First-principles data

Compound  Symmetry  System  Theory  Remark  Result  observed
BiNaO6Sc2  R3  -  WC  doubtful  hole effective mass m_h* harmonically averaged over directions 4.647 m₀  -
cubic CuZrF6  Fm-3m  -  SevenNet-0 (machine-learned potential)  doubtful: it includes the strain energy of another functional's geometry  energy per atom referenced to the P-3 structure -87.99 meV/atom  -
ytterbium tantalate (YbTaO4)  I4_1/amd  -  HLE17  4f levels left out  hole effective mass m_h* harmonically averaged over directions 4.794 m₀  -
SnS  P4/nmm  -  DFT (LDA)  -  calculated VBM–CBM gap 0.25 eV  SnS (orthorhombic, Pnma): band gap = 1.09 eV (300 K, direct)
ordered InP0.6As0.4  C2  -  PET-MAD-S 1.6 (machine-learned potential)  -  E_f -0.38 eV per atom  -
CoFeRu4Sc6  P4/mmm  +1% [100] uniaxial strain  optB88-vdW  -  calculated VBM–CBM gap 0.00 eV  -
PtAgF6  R-3  +1% uniaxial strain along [1-100]  DFT-r2SCAN  -  calculated VBM–CBM gap 0.00 eV  -
Y2Co6Al3B  P-6m2  -  MVS  doubtful  degree of spin polarisation around E_F -53.00 %; highest spin magnetic moment among all atomic sites 0.856 μ_B  -
CaMnSb2  P4/nmm  biaxial ε_∥ = -1.5%, (001) plane  AM05  -  calculated VBM–CBM gap 0.00 eV  -
Ba5Sn  P4/mmm  -  TPSS  -  average DOS within approximately ±0.2 eV of the Fermi level 1.520 states/eV per atom  -
molybdenum(VI) oxide (MoO3)  Cmcm  biaxial ε_∥ = +1.6%, (100) plane  r²SCAN+rVV10  -  maximum distance from O to its first-shell neighbors 1.956 Å; strain perpendicular to the (100) plane -0.241 %  -
Al2C2CrNb3  P3m1  -  DFT (LDA)  doubtful: it includes the strain energy of another functional's geometry  E_f -0.45 eV per atom  -